Simulation summary

formula	space group	functional	ρ [g/cm³]	energy relative to competing phases [meV/atom]	cohesive energy [eV atom⁻¹]
Si2Se3	Cm	r2SCAN+rVV10	3.17	32	3.97